{"formula": "self-trapped holes (a peroxide at charge +2) in amorphous Ga-Zn oxide (Ga:Zn = 5:1)", "case": "EF at E_CBM, compared with the undefected film", "xc": "DFT-r2SCAN", "remark": "a learned potential made the glass; not checked against measurements, and a related check on crystals missed", "σ(E_form) across sites, EF = E_VBM, charge +2 [eV]": 0.20}